DFT results

The (0 1 0) surface of Y2ScAu (#44) (10.2 Å thin film) was studied in DFT-LDA (remark: doubtful: it includes the strain energy of another functional's geometry), where its surface energy equals 1.1 J/m².
Within r2SCAN+rVV10, CaNi2P2O8 (#148) is found to have a largest spin moment on one atom of 1.696 μB.
A neutral vacancy on the niobium sublattice (V_Nb) in Ta4NbMo3 (#47) (calculated in a cell of 32 atoms) was studied in DFT (PBEsol), where its density of states within about 0.4 eV of the Fermi level equals 0.926 states/eV per atom.
As substituting for S (site 1 of 4) in ZrTeS4 (Pmn21) (1 in 16) was studied in HSE06+D3(BJ) (remark: doubtful: it includes the strain energy of another functional's geometry), where its substitution energy equals 2.5 eV.
Within AM05, a neutral interstitial lithium atom (Li_i) in CsGeO6I (#149) (vs. pure elements, 27 atoms/cell) (remark: doubtful: it includes the strain energy of another functional's geometry) is found to have a defect formation energy of -2.0 eV.
The (10-11) surface of LaAl2C2 (#164) (11.0 Å thin film) was studied in vdW-DF3-opt1, where its density of states within about 0.2 eV of the Fermi level equals 0.285 states/eV per atom.
The (10-11) surface of Pd4Ag (#166) (7.1 Å thin film) was studied in DFT (PBEsol), where its surface energy equals 1.8 J/m².
Cadmium at the gallium position (Cd_Ga) (site 2 of 3) in ordered In0.4Ga0.6P0.6As0.4 (#8) (1 of 9 replaced) was studied in PET-OMAD-S+D3(BJ) (machine-learned potential), where its substitution energy equals 1.0 eV.
ScAgTe2 (#160) was studied in r2SCAN+D3(BJ), where its calculated widest gap near the Fermi level equals 0.487 eV and its calculated gap between filled and empty levels equals 0.487 eV.
The (1 0 0) surface of Nb6WRh (#139) (6.8 Å thin film) was studied in r2SCAN+SOC, where its calculated band gap equals 0.0 eV.
Within PET-OMat-S (machine-learned potential), SrAuBi (#216) is found to have an energy of formation of -0.7 eV per atom.
Within HSE06 hybrid DFT, a neutral yttrium antisite on the platinum site (Y_Pt) in YRhPt (#74) (calculated in a cell of 36 atoms) is found to have a density of states within about 0.4 eV of the Fermi level of 0.565 states/eV per atom.
HfAu4Hg (#12) was studied in MACE-MPA-0 (machine-learned potential) (remark: doubtful: it relaxed to a cell whose proportions differ from the given one's by over 8%), where its volume equals 19 Å³ per atom.
In the lab, NbCo2Ga (Fm-3m) shows a saturation moment per atom of 0.347 μB (L2_1). Within WC, NbCo2Ga (#225) is found to have a net moment of 0.5 μB per atom.
A neutral gallium interstitial (Ga_i) in Zr4PtGa3 (#25) (calculated in a cell of 32 atoms) was studied in DFT (PBEsol), where its density of states within about 0.4 eV of the Fermi level equals 0.684 states/eV per atom.
In the lab, undoped PtS2 (P-3m1) shows a band gap of 0.95 eV. Within HSE06 hybrid DFT, iron at the platinum position (Fe_Pt) in 1T-PtS2 (#164) (1 of 9 replaced) (remark: doubtful: the moment doesn't fit the electron count, so bands are partly filled on this k-mesh) is found to have a calculated widest gap near the Fermi level of 0.711 eV, a calculated gap between filled and empty levels of 0.000 eV, a net spin moment of the cell of 1 μB and a largest spin moment on one atom of 1.197 μB.